Simulation summary

| Formula | Symmetry | Functional | Remark | Energy of mixing from Li3Sb and Na3Sb in the Fm-3m structure [meV/atom] |
|---|---|---|---|---|
| Na5LiSb2 | P4/mmm | r²SCAN | doubtful: the cell and its end members may not have kept one structure | 56.31 |
| Li2NaSb | Fm-3m | PET-OMat-S+D3(BJ) (machine-learned potential) | - | -22.93 |